## bixbyite Dy₂O₃, Coᵢ defect
r²SCAN results
nearest-neighbour distance dNN of Co (neighbour: O), charge +4: 1.95 angstrom
nearest-neighbour distance dNN of Co (neighbour: O), charge +3: 2.01 angstrom
nearest-neighbour distance dNN of Co (neighbour: O), charge +2: 1.93 angstrom
nearest-neighbour distance dNN of Co (neighbour: O), charge +1: 2.24 angstrom
nearest-neighbour distance dNN of Co (neighbour: O), charge -1: 1.83 angstrom